{"formula": "YMnSi2", "sg": "P21/m", "xc": "DFT (r2SCAN)", "Y 4d orbital occupancy per atom": 2.3, "occupied Y 4d band center relative to the Fermi level [eV]": -2.67, "Mn 3d orbital occupancy per atom": 5.9, "occupied Mn 3d band center relative to the Fermi level [eV]": -2.39, "Si 3p orbital occupancy per atom": 3.0, "occupied Si 3p band center relative to the Fermi level [eV]": -3.77}
{"formula": "BaCuTaSe4", "sg": "P21/m", "xc": "r²SCAN+rVV10", "conduction-band effective mass [m0]": 1.30}
{"formula": "Fe4Pd5Ag", "sg": "P4/mmm", "xc": "DFT (r2SCAN)", "volume-normalized absorption cross section of a small nanosphere in water (400–700 nm) [μm²/μm³]": 16, "volume-normalized absorption cross section of a small nanosphere in water (700–1350 nm) [μm²/μm³]": 5.1}
{"formula": "Hg3SnTe2Cl6", "sg": "C2/m", "xc": "r²SCAN+rVV10", "effective mass mn* for electrons 7° away from [10−1] [m0]": 0.28, "electron effective mass along [010] [m0]": 0.32, "electron effective mass at 23° from c* [m0]": 0.60}
{"formula": "Hf5Mn4In", "sg": "P4/mmm", "xc": "DFT (r2SCAN)", "largest sphere-integrated spin magnetisation [μB]": 3.44}
{"formula": "Cs4HgP2S8", "sg": "P-1", "xc": "r²SCAN+rVV10", "conduction-band effective mass [m0]": 1.70}
{"formula": "Rb2KHoF6", "sg": "P21/c", "xc": "DFT (r2SCAN)", "single-crystal elastic constant C11 [GPa]": 49.2, "single-crystal elastic constant C12 [GPa]": 31.4, "single-crystal elastic constant C13 [GPa]": 24.4, "single-crystal elastic constant C22 [GPa]": 52.8, "single-crystal elastic constant C23 [GPa]": 21.1, "single-crystal elastic constant C33 [GPa]": 58.5}
{"formula": "Rb2SnBrCl5", "sg": "I4mm", "xc": "r²SCAN+rVV10", "rubidium electric field gradient (Vzz) [×10²¹ V/m²]": -0.50, "asymmetry parameter of the electric field gradient at Rb": 0.00, "absolute value of eQV_zz/h at the rubidium nucleus [MHz]": 1.61, "highest NQR transition frequency for Rb [MHz]": 0.804, "tin electric field gradient (Vzz) [×10²¹ V/m²]": -0.38, "asymmetry parameter of the electric field gradient at Sn": 0.00}
{"formula": "Ca3ZnIn12", "sg": "P4/mmm", "xc": "DFT (r2SCAN)", "ωp [eV]": 5.84, "√⟨v_F²⟩ [×10⁵ m/s]": 8.90, "figure of merit ρ0λ [×10⁻¹⁶ Ω m²]": 13.7, "minimum plasma energy ħω_p [eV]": 4.41, "largest principal plasma frequency [eV]": 6.43, "resistivity–mean free path product along the best axis [×10⁻¹⁶ Ω m²]": 11.6}
{"formula": "MgVB4", "sg": "P6/mmm", "xc": "DFT (r2SCAN)", "CIELAB lightness L*": 70, "color coordinate a*": 2, "CIELAB yellow-blue coordinate b*": 2, "C*": 3}
{"formula": "Ba2MnTe2F2", "sg": "P-4m2", "xc": "r²SCAN+rVV10", "barium electric field gradient (Vzz) [×10²¹ V/m²]": 4.89, "asymmetry parameter of the electric field gradient at Ba": 0.52, "absolute value of eQV_zz/h at the barium nucleus [MHz]": 27.9, "highest NQR transition frequency for Ba [MHz]": 14.6, "manganese electric field gradient (Vzz) [×10²¹ V/m²]": 0.43, "asymmetry parameter of the electric field gradient at Mn": 0.00}
{"formula": "Hf5O2N5", "sg": "C2/m", "xc": "DFT (r2SCAN)", "formation enthalpy [eV atom⁻¹]": -2.32}
{"formula": "Ba2ReO5", "sg": "Pnma", "xc": "DFT (r2SCAN)", "bulk modulus K [GPa]": 86}
{"formula": "ordered GaAs0.875P0.125", "sg": "F-43m", "xc": "r²SCAN shifted to the HSE06 gap", "direct optical absorption coefficient α at λ = 589 nm [per μm]": 3.6, "photovoltaic efficiency limit of a 0.5 μm film from direct optical transitions [%]": 29.0}
{"formula": "CsDyZnSe3", "sg": "Cmcm", "xc": "r²SCAN+rVV10", "formation enthalpy [eV atom⁻¹]": -1.67}
{"formula": "V5Ru", "sg": "Cmmm", "xc": "DFT (r2SCAN)", "saturation magnetisation μ_0M_s [T]": 0.044, "spin polarization at the Fermi level [%]": -18}